the gas-phase dissociative ionization e⁻ + GaH2(OH2) → GaH(OH2)⁺ + H + 2 e⁻ was studied in CCSD(T)//ωB97X-D3(BJ) (remark: not checked against measurements), where its thermochemical threshold energy at 0 K equals 9.18 eV.